Formula, Space group, Case, Theory, Average nearest-neighbor distance ⟨dNN⟩ [Å], Average Se-site bond length (3 nearest neighbors) [Å]
trigonal PtSnSe4, P3m1, with the lattice vectors of SnPtS4, r²SCAN+D3(BJ), 2.556, 2.557